DFT results

Compound	System	Method	Remark	Quadrupole coupling C_Q of ¹⁷O [MHz]
amorphous InGaZnO4	O atom (bonded to 1 In, 1 Ga and 2 Zn; 3.01 Å from the defect) at an O vacancy holding one H (charge +1; as H on metal; the missing O was bonded to 1 In, 1 Ga and 1 Zn; nearest metals In at 1.9 Å, Ga at 2.3 Å, Zn at 2.4 Å, In at 2.8 Å and In at 3.4 Å)	HSE06 on r²SCAN geometries	such values missed their lab check; a learned potential made the glass	-1.69